Formula & Space group & Method & Incompressibility [GPa] \\
\hline
ZrCoRh2 & P4/mmm & DFT (PBEsol) & 212 \\
hexagonal ordered Zr$_{0.5}$Ti$_{0.5}$As & P6$_3$mc & DFT (r2SCAN) & 126 \\